Simulation summary

According to HSE, tetragonal TaPd6Zn (space group P4/mmm) has a computed energy gap of 0.00 eV.
According to HSE06+D3, triclinic C14H12Cl6Si2 (space group P-1) has a computed energy gap of 5.22 eV.
According to mTASK, tetragonal antimony dioxide (space group I4_1/amd) (on the lattice of BiO2) has a density of states N(E) averaged over approximately EF ± 0.2 eV of 0.176 states/eV per atom.
According to HSE06+D3, cubic silicon(IV) chloride (space group I-43m) (on the lattice of SiBr4) has a computed direct gap Eg,dir of 7.548 eV and a median optical transition energy of 12.13 eV.
At the GGA-PBEsol level, trigonal Na2Nb2Se3Te (space group P3m1) shows a direction-averaged hole mass mh (harmonic mean) of 0.768 mₑ, a modulus of rigidity (Hill average) of 39.28 GPa, an isotropic Young's modulus in the Voigt–Reuss–Hill (VRH) scheme of 97.52 GPa, a C11 of 128.2 GPa and a C12 of 35.61 GPa.
According to HSE, trigonal Mg4TaNbO9 (space group P3c1) has a computed energy gap of 5.49 eV.
At the rev-vdW-DF2 level, SiCl3At (space group Pmn21) (remark: doubtful) shows a direction-averaged hole mass mh (harmonic mean) of 5.492 mₑ.
According to HSE06+D3, monoclinic InGaAl4Se6 (space group Cm) (+2.25% shear strain between [010] and [001]) has a mean nearest-neighbour (NN) spacing of 2.448 angstrom, a minimum first-shell coordination distance d_min of Ga of 2.490 angstrom and a largest Ga–ligand distance in the first coordination shell of 2.506 angstrom.
According to HSE, rhombohedral double perovskite Ba2BiSbO6 has a computed energy gap of 2.88 eV.
According to PET-OMat-S (machine-learned potential), tetragonal Mn4VFeSi2N2 (space group I422) has a bulk modulus K of 181 GPa.
According to GGA-PBEsol, rhombohedral Hf3Fe4Al (space group R-3m) (remark: without LO-TO splitting) has a highest Γ-point phonon frequency of 298 cm^-1.
According to r²SCAN, Ru2Cu7 (space group Immm) (remark: without LO-TO splitting) has a highest Γ-point phonon frequency of 271 cm^-1.
According to GGA-PBEsol, rhombohedral ordered Hg0.2Zn0.8Te (space group R3m) (+1% uniaxial strain along [0001]) has a computed direct gap Eg,dir of 0.360 eV.
According to HSE, Cd3ZnS2Te2 (space group R3m) (+0.5% biaxial strain in the (0001) plane) has a cell volume per atom of 28.8 Å^3/atom.
According to MACE-MPA-0 (machine-learned potential), InAl3Sb3As (space group P3m1) has a C44 of 20.32 GPa, a Poisson's ratio νH in the Hill approximation of 0.300, a theoretical Vickers hardness (Hv, empirical model) of 3.426 GPa, a longitudinal sound speed in the polycrystalline material of 4.223 km s⁻¹, a vt (polycrystal) of 2.256 km s⁻¹ and a θD^el of 242.5 K.
According to PET-OMAD-S (machine-learned potential), rhombohedral ZnAl4Sb4Te (space group R3m) has a modulus of rigidity (Hill average) of 27.94 GPa, an isotropic Young's modulus in the Voigt–Reuss–Hill (VRH) scheme of 69.93 GPa, a C11 of 89.05 GPa, a C12 of 28.23 GPa, a C13 of 22.62 GPa and a C33 of 96.92 GPa.
According to GGA-PBEsol, trigonal K2AgCoCl6 (space group P-3m1) has a calculated density of 2.970 g cm⁻³, a mean nearest-neighbour (NN) spacing of 2.479 angstrom, a lattice parameter a of 6.709 angstrom, a c-axis length of 6.566 angstrom and an average distance from the K site to its 9 nearest neighbors of 3.306 angstrom.
At the r²SCAN level, hexagonal CrV3C2N2 (space group P-6m2) (remark: doubtful) shows a formation energy per atom of -0.58 eV atom⁻¹.
According to PBEsol+SOC, monoclinic NiNa2CuO4 (space group P2/m) has a density of states N(E) averaged over approximately EF ± 0.2 eV of 0.433 states/eV per atom, a largest atomic spin magnetic moment of 0.792 μ_B and a maximum absolute local orbital moment of 0.067 μ_B.
At the PET-OMAD-S (machine-learned potential) level, rhombohedral lithium azide (space group R-3m) (+3.38% shear strain between [0001] and [1-100]) shows an elastic strain energy of -0.631 meV atom⁻¹ and a shear stress of -0.453 GPa.
At the r²SCAN level, tetragonal cadmium gallium telluride (space group P-42m) shows a calculated density of 5.516 g cm⁻³, a mean nearest-neighbour (NN) spacing of 2.682 angstrom, a lattice parameter a of 6.004 angstrom, a c-axis length of 6.366 angstrom and an average distance from the Cd site to its 4 nearest neighbors of 2.818 angstrom. Measurements on CdGa2Te4 (defect chalcopyrite, I-4) find a density of 5.77 g/cm³.
At the r²SCAN level, monoclinic NaRuO3 (space group P2_1/m) shows a calculated density of 4.841 g cm⁻³, a mean nearest-neighbour (NN) spacing of 1.960 angstrom, a lattice parameter a of 6.225 angstrom, a lattice parameter b of 3.003 angstrom, a c-axis length of 6.526 angstrom and a lattice parameter β (conventional cell) of 104.7 °.
According to GGA-PBEsol, tetragonal WO3 (space group P4/ncc) (+1.5% uniaxial strain along [001]) (remark: doubtful: the reference from which the result counts may be unsound) has an elastic strain energy of 0.258 meV atom⁻¹.
At the HSE level, monoclinic ordered Zr0.25Ti0.75O2 (space group Cm) shows a computed energy gap of 4.47 eV.